First-principles data

Compound, Space group, Method, Remark, Bulk modulus K [GPa]
ordered Hf0.5Ti0.5In0.5Al0.5, "P4mm, #99", HSE06, -, 111
CaFeOSe, "P2_1, #4", PET-OMat-S+D3(BJ) (machine-learned potential), doubtful, 67